Calculated properties

A Ga atom (bonded to 4 O; 3.64 Å from the defect) at interstitial H (charge -1; as H on metal; nearest metals Ga at 1.6 Å, Ga at 1.8 Å, Ga at 2.8 Å, Ga at 2.8 Å and Ga at 3.0 Å) in amorphous-phase Ga2O3 was studied in HSE06 on r2SCAN geometries (remark: such values missed their lab check; a learned potential made the glass; usually not the lowest form at this charge; includes a lasting rearrangement of the glass), where its C_Q (e²qQ/h) of ⁷¹Ga equals 19.7 MHz.